Calculated properties

* InAsO3 [R3m]: MACE-MPA-0 (machine-learned potential) c$_{44}$ 15.69 GPa, ν (Hill average) 0.359, polycrystalline P-wave velocity 4.741 km s⁻¹, polycrystalline transverse sound velocity 2.226 km s⁻¹, θ$_{D}$^el 295.4 K
* cubic Gd$_{3}$NSc [Pm-3m, no. 221]: HSE c$_{44}$ 49.87 GPa, largest local spin magnetic moment μ$_{spin}$ 7.226 μ_B, ν (Hill average) 0.272, polycrystalline P-wave velocity 4.076 km s⁻¹, polycrystalline transverse sound velocity 2.280 km s⁻¹, θ$_{D}$^el 258.9 K
* tetragonal CdNaRbTe$_{2}$ [I-4m2, no. 119]: PET-MAD-S 1.6+D3(BJ) (machine-learned potential) c$_{44}$ 5.96 GPa, ν (Hill average) 0.289, polycrystalline P-wave velocity 2.644 km s⁻¹, polycrystalline transverse sound velocity 1.440 km s⁻¹, θ$_{D}$^el 148.4 K
* tetragonal Ba$_{2}$BrGaO$_{3}$ [P4/nmm, no. 129]: MACE-MPA-0+D3(BJ) (machine-learned potential) c$_{44}$ 24.02 GPa, ν (Hill average) 0.237, polycrystalline P-wave velocity 3.701 km s⁻¹, polycrystalline transverse sound velocity 2.172 km s⁻¹, θ$_{D}$^el 269.1 K
* hexagonal Al$_{3}$CoSc$_{3}$Si$_{2}$ [P-62m, no. 189]: MACE-MPA-0 (machine-learned potential) c$_{44}$ 97.78 GPa, ν (Hill average) 0.223, polycrystalline P-wave velocity 7.506 km s⁻¹, polycrystalline transverse sound velocity 4.482 km s⁻¹, θ$_{D}$^el 582.3 K
* In6AlP4As3 [R3m]: PET-OMat-S (machine-learned potential) c$_{44}$ 26.05 GPa, ν (Hill average) 0.273, theoretical Vickers hardness (H$_{v}$, empirical model) 4.497 GPa, polycrystalline P-wave velocity 4.508 km s⁻¹, polycrystalline transverse sound velocity 2.518 km s⁻¹, θ$_{D}$^el 278.6 K
* MoPtNi2 [I4/mmm]: PET-OMat-S (machine-learned potential) c$_{44}$ 136.5 GPa, ν (Hill average) 0.333, polycrystalline P-wave velocity 5.245 km s⁻¹, polycrystalline transverse sound velocity 2.625 km s⁻¹, θ$_{D}$^el 371.5 K
* tetragonal Ag$_{2}$Ti [P4/nmm, no. 129]: r²SCAN c$_{44}$ 47.84 GPa, ν (Hill average) 0.353, polycrystalline P-wave velocity 4.290 km s⁻¹, polycrystalline transverse sound velocity 2.044 km s⁻¹, θ$_{D}$^el 265.0 K
* FeCN2 [R-3m]: PET-OMat-S (machine-learned potential) c$_{44}$ 30.16 GPa, highest Gamma-point phonon wavenumber of the calculated cell 2009 1/cm, ν (Hill average) 0.315, polycrystalline P-wave velocity 6.346 km s⁻¹, polycrystalline transverse sound velocity 3.300 km s⁻¹, θ$_{D}$^el 499.4 K
* tetragonal AlNaTe$_{2}$ [P-4m2, no. 115]: PET-MAD-S 1.6 (machine-learned potential) c$_{44}$ 3.85 GPa, ν (Hill average) 0.373, polycrystalline P-wave velocity 3.281 km s⁻¹, polycrystalline transverse sound velocity 1.476 km s⁻¹, θ$_{D}$^el 152.8 K
* VCoSi [F-43m]: GGA-PBEsol c$_{44}$ 118.3 GPa, ν (Hill average) 0.272, polycrystalline P-wave velocity 7.791 km s⁻¹, polycrystalline transverse sound velocity 4.363 km s⁻¹, θ$_{D}$^el 615.9 K
* tetragonal Ba$_{2}$BiNSr [P4/mmm, no. 123]: AM05 c$_{44}$ 33.65 GPa, ν (Hill average) 0.206, polycrystalline P-wave velocity 3.566 km s⁻¹, polycrystalline transverse sound velocity 2.169 km s⁻¹, θ$_{D}$^el 225.8 K
* Nb2IrRh [P4/mmm]: SevenNet-0 (machine-learned potential) c$_{44}$ 59.69 GPa, ν (Hill average) 0.409, polycrystalline P-wave velocity 4.920 km s⁻¹, polycrystalline transverse sound velocity 1.928 km s⁻¹, θ$_{D}$^el 257.4 K
* tetragonal LaRuSc [P4/nmm, no. 129]: PET-MAD-S 1.6 (machine-learned potential) (remark: doubtful: it relaxed to a cell whose proportions differ from the given one's by over 8%) c$_{44}$ 12.83 GPa, ν (Hill average) 0.400
* tetragonal InTi$_{3}$Zn$_{2}$ [P4/mmm, no. 123]: MACE-MPA-0 (machine-learned potential) c$_{44}$ 91.56 GPa, ν (Hill average) 0.299, polycrystalline P-wave velocity 5.178 km s⁻¹, polycrystalline transverse sound velocity 2.775 km s⁻¹, θ$_{D}$^el 360.5 K
* rhombohedral cesium azide (CsN$_{3}$) [R-3m, no. 166]: PET-MAD-S 1.6 (machine-learned potential) c$_{44}$ 0.85 GPa, ν (Hill average) 0.412
* In2AlN2As [P3m1]: GGA-PBEsol c$_{44}$ 21.71 GPa, ν (Hill average) 0.366, theoretical Vickers hardness (H$_{v}$, empirical model) 4.504 GPa, polycrystalline P-wave velocity 4.960 km s⁻¹, polycrystalline transverse sound velocity 2.280 km s⁻¹, θ$_{D}$^el 295.5 K
* LaSc2Al3N6 [P3m1]: PET-OMAD-S (machine-learned potential) c$_{44}$ 100.7 GPa, ν (Hill average) 0.262, polycrystalline P-wave velocity 8.207 km s⁻¹, polycrystalline transverse sound velocity 4.661 km s⁻¹, θ$_{D}$^el 703.0 K
* hexagonal AgAs$_{2}$CuSr$_{2}$ [P-6m2, no. 187]: GGA-PBEsol c$_{44}$ 33.96 GPa, ν (Hill average) 0.237, polycrystalline P-wave velocity 4.290 km s⁻¹, polycrystalline transverse sound velocity 2.520 km s⁻¹, θ$_{D}$^el 292.6 K
* hexagonal AlN$_{2}$Nb$_{4}$Si [P-6m2, no. 187]: PET-MAD-S 1.6 (machine-learned potential) c$_{44}$ 146.6 GPa, ν (Hill average) 0.278, polycrystalline P-wave velocity 6.981 km s⁻¹, polycrystalline transverse sound velocity 3.873 km s⁻¹, θ$_{D}$^el 536.8 K
* tetragonal CoFeSi$_{2}$Sr [I-4m2, no. 119]: PET-OMat-S (machine-learned potential) c$_{44}$ 67.42 GPa, ν (Hill average) 0.170, polycrystalline P-wave velocity 5.527 km s⁻¹, polycrystalline transverse sound velocity 3.486 km s⁻¹, θ$_{D}$^el 445.0 K
* rhombohedral In$_{2}$N$_{4}$ScY [R3m, no. 160]: MACE-MPA-0 (machine-learned potential) c$_{44}$ 78.80 GPa, ν (Hill average) 0.258, polycrystalline P-wave velocity 6.566 km s⁻¹, polycrystalline transverse sound velocity 3.749 km s⁻¹, θ$_{D}$^el 525.1 K
* Y2Ru3Pt [R-3m]: SevenNet-0 (machine-learned potential) c$_{44}$ 25.53 GPa, ν (Hill average) 0.433, polycrystalline P-wave velocity 4.587 km s⁻¹, polycrystalline transverse sound velocity 1.572 km s⁻¹, θ$_{D}$^el 202.1 K
* LaTi2AlC [P4/mmm]: HSE c$_{44}$ 31.71 GPa, ν (Hill average) 0.284, polycrystalline P-wave velocity 6.081 km s⁻¹, polycrystalline transverse sound velocity 3.338 km s⁻¹, θ$_{D}$^el 417.2 K